Calculated properties

[ωB97M-V/SMD//B3LYP-D4] fourth transition state in the aqueous cleavage of the Si-O bond of Si(OSiH3)2F-OSiH3 (a cluster model of SiO2) by F⁻ with NH4⁺, 3 further explicit waters, etchant at 1 mol/L, its parts already together, associative path; at this point: Si-O breaks: Wiberg bond index of the Si–O bond to the leaving group = 0.15, IAO-derived charge of the silicon center = 1.91 e, charge of the departing O atom in the intrinsic atomic orbital basis = -0.87 e
[ωB97M-V/SMD//B3LYP-D4] first transition state in the aqueous cleavage of the Si-O bond of Si(CH(CH3)2)(OH)2-OSiH3 (a cluster model of a low-k film or a silane's monolayer) by water (helped by H3PO4), 3 further explicit waters, etchant at 1 mol/L, associative path; at this point: Si-O forms and H transfer: Wiberg bond index of the Si–O bond to the leaving group = 0.47, IAO-derived charge of the silicon center = 1.76 e, charge of the departing O atom in the intrinsic atomic orbital basis = -0.89 e, Wiberg index for the partially formed Si-O bond = 0.30
[ωB97M-V/SMD//B3LYP-D4] first transition state in the aqueous cleavage of the Si-O bond of SiF3-OSi(OH)2F (a cluster model of SiO2) by acid hydrolysis with H3O⁺, 3 further explicit waters, etchant at 1 mol/L, associative path; at this point: Si-O forms and H transfer: Wiberg bond index of the Si–O bond to the leaving group = 0.72, IAO-derived charge of the silicon center = 2.09 e, charge of the departing O atom in the intrinsic atomic orbital basis = -1.02 e, Wiberg index for the partially formed Si-O bond = 0.25
[ωB97M-V/SMD//B3LYP-D4] first intermediate in the aqueous cleavage of the Si-O bond of Si(OH)F2-OSiH3 (a cluster model of SiO2) by F⁻ with NH4⁺, 3 further explicit waters, etchant at 1 mol/L, its parts already together, associative path; at this point: adduct: Wiberg bond index of the Si–O bond to the leaving group = 0.64, IAO-derived charge of the silicon center = 1.99 e, charge of the departing O atom in the intrinsic atomic orbital basis = -1.02 e
[ωB97M-V/SMD//B3LYP-D4] first intermediate in the aqueous cleavage of the Si-O bond of SiF-O at a corner of the cage Si4O6, whose other corners bear H (a cluster model of SiO2) by water, 3 further explicit waters, in pure water, associative path; at this point: adduct: Wiberg bond index of the Si–O bond to the leaving group = 0.62, IAO-derived charge of the silicon center = 1.93 e, charge of the departing O atom in the intrinsic atomic orbital basis = -1.01 e
[ωB97M-V/SMD//B3LYP-D4] aqueous Si(OSiH3)2(CH3)-OSiH3, before any attack on the bond shown by the dash: Wiberg bond index of the Si–O bond to the leaving group = 0.72, IAO-derived charge of the silicon center = 1.84 e, charge of the departing O atom in the intrinsic atomic orbital basis = -1.01 e, ε_HOMO = -10.901 eV, LUMO level (possibly a diffuse orbital) = 0.839 eV
[ωB97M-V/SMD//B3LYP-D4] TS2 for Si–O bond cleavage in Si(OSiH₃)(OH)₂-OSiH₃ (SiO₂ cluster model) by aqueous OH⁻, 3 further explicit waters, etchant at 1 mol/L, associative path; at this point: Si-O breaks: Wiberg bond index of the Si–O bond to the leaving group = 0.22, IAO-derived charge of the silicon center = 1.89 e, charge of the departing O atom in the intrinsic atomic orbital basis = -1.06 e
[ωB97M-V/SMD//B3LYP-D4] second transition state in the aqueous cleavage of the Si-O bond of Si(OH)2F-OSiH3 (a cluster model of SiO2) by HF with HCl, 3 further explicit waters, etchant at 1 mol/L, its parts already together, associative path; at this point: H transfer: Wiberg bond index of the Si–O bond to the leaving group = 0.46, IAO-derived charge of the silicon center = 1.97 e, charge of the departing O atom in the intrinsic atomic orbital basis = -0.92 e